[r2SCAN+rVV10] a shorted capacitor of polar (Pca21) HfO2 (001) between O-ended IrO2(100) electrodes, 8 cation planes thick, rutile IrO2 strained to fit the film, abrupt single-domain model, polarization counted from cubic fluorite, polarized from bottom to top, with one O moved from the film's outermost layer into the electrode at the top interface, one per 79 Å², neutral cell, planes counted from the interface that the polarization points away from (remark: not checked against measurements; the electrode is strained by up to 5.1%; the film became distorted at an interface): average Bader charge of the cations in cation plane 1 = 2.64 e, average Bader charge of the cations in cation plane 2 = 2.66 e, average Bader charge of the cations in cation plane 3 = 2.66 e, average Bader charge of the cations in cation plane 4 = 2.66 e, average Bader charge of the cations in cation plane 5 = 2.66 e, average Bader charge of the cations in cation plane 6 = 2.65 e